## Ca₄BaTe₅ in C2/m, #12
r²SCAN results
transverse speed of sound in a polycrystal: 2.291 km/s
elastic Debye temperature: 231.8 K